Computed values

| Compound | System | Theory | Result |
|---|---|---|---|
| hydroxylated α-Al$_2$O$_3$(0001) with 15.3 bridging OH per nm² | reaction O-H* + O-Ta(NtBu)(NEt2)2* → (O)2Ta(NtBu)(NEt2)* + HNEt2 (later ligand exchange; following O-H* + Ta(NtBu)(NEt2)3 → O-Ta(NtBu)(NEt2)2* + HNEt2; the grafted Ta is bonded to one O and two OH of the surface), in-plane supercell area of 1.37 nm² | r²SCAN+rVV10 | TS bond length of the new H-N bond 1.26 Å; saddle-point distance R(O···H) of the bond broken in the reaction 1.25 Å; saddle-point distance R(Ta···N) of the bond broken in the reaction 2.16 Å; lower bound on the imaginary frequency of the transition state 577 cm⁻¹ |
| hydroxylated m-ZrO$_2$($\bar{1}$11) (4.5 bridging OH nm⁻²) | reaction O-H* + HfCp(NMe2)3 → O-Hf(C5H5)(NMe2)2* + HNMe2 (first ligand exchange), in-plane supercell area of 1.33 nm² | r²SCAN+rVV10 | TS bond length of the new H-N bond 1.39 Å; TS bond length of the new Hf-O bond 2.12 Å; saddle-point distance R(O···H) of the bond broken in the reaction 1.13 Å; saddle-point distance R(Hf···N) of the bond broken in the reaction 2.30 Å; lower bound on the imaginary frequency of the transition state 636 cm⁻¹ |
| low-cristobalite SiO$_2$(101) carrying 4.9 single (Q³) SiOH groups per 100 Å² | reaction O-H* + Si(NMe2)4 → O-Si(NMe2)3* + HNMe2 (first ligand exchange), in-plane supercell area of 1.63 nm² | r²SCAN+rVV10 | TS bond length of the new H-N bond 1.04 Å; TS bond length of the new Si-O bond 2.41 Å; saddle-point distance R(O···H) of the bond broken in the reaction 1.69 Å; saddle-point distance R(Si···N) of the bond broken in the reaction 1.90 Å |
| β-Si3N4(0001) with 6.0 NH2 and 6.0 NH per nm² | reaction N-H* + Sn(tBu)(NMe2)3 → N-Sn(tBu)(NMe2)2* + HNMe2 (first ligand exchange), 1.50 nm² cell | r²SCAN+rVV10 | TS bond length of the new H-N bond 1.19 Å; TS bond length of the new Sn-N bond 2.58 Å; saddle-point distance R(N···H) of the bond broken in the reaction 1.45 Å; saddle-point distance R(Sn···N) of the bond broken in the reaction 2.19 Å; lower bound on the imaginary frequency of the transition state 830 cm⁻¹ |